Simulation summary

| crystal | space group | functional | N(E) within ~0.4 eV of EF [states/eV per atom] | energy of mixing ΔE_mix (reference states: PtSe2 and PtS2, both in space group P-3m1) [meV per atom] |
|---|---|---|---|---|
| Pt2SeS3 | P-3m1 | rev-vdW-DF2 | 0.165 | 4.322 |